According to DFT (PBEsol), rhombohedral Ge2 Ni1 Pt1 Ti2 (R3m) (-2% [0001] uniaxial strain) (remark: doubtful) has a static dielectric constant of 26.4.
According to HSE06 hybrid DFT, trigonal Ba1 La1 (P-3m1) has an elastic constant C33 of 33.19 GPa, an elastic constant C44 of 4.59 GPa, a Poisson's ratio (Hill average) of 0.292, a longitudinal speed of sound in a polycrystal of 2.310 km/s, a transverse speed of sound in a polycrystal of 1.252 km/s and an elastic Debye temperature of 112.8 K.
At the HSE06 hybrid DFT level, rhombohedral Cd2 Mg1 O4 Zn1 (R3m) (+3.6% [0001]/[11-20] shear strain) shows a lowest optical phonon at the zone centre (negative if imaginary) of 34.23 cm⁻¹.
According to HSE06 hybrid DFT, orthorhombic Al1 Hf2 Si2 (Immm) (biaxially strained by +1.6% in the (010) plane) has a density of states within about 0.2 eV of the Fermi level of 0.348 states/eV per atom, an energy relative to the unstrained cell of 7.189 meV/atom and a mean in-plane stress, positive in tension of 4.087 GPa.
According to MACE-MPA-0 (machine-learned potential), Heusler HfPd2Sn (Fm-3m) has a volume of 18.0 Å³ per atom.
At the HSE06 hybrid DFT level, monoclinic Ca1 Ni4 O4 S4 (C2/m) shows a density of states within about 0.4 eV of the Fermi level of 0.097 states/eV per atom and a highest zone-centre vibration of the computed cell of 709.7 cm⁻¹.
According to DFT-LDA, rhombohedral Ir1 Ru1 (R-3m) has a density of states within about 0.2 eV of the Fermi level of 0.876 states/eV per atom, a mean Fermi velocity of 7.210 10⁵ m/s, a Drude plasma energy (mean over directions) of 10.09 eV, a Drude plasma energy (in the basal plane) of 10.26 eV, a Drude plasma energy (along c) of 9.730 eV and a resistivity times mean free path, ρλ (mean over directions) of 3.957 10⁻¹⁶ Ω m².
According to GFN1-xTB (tight binding), trigonal Ga1 In2 P3 (P3m1) has a volume of 24.9 Å³ per atom.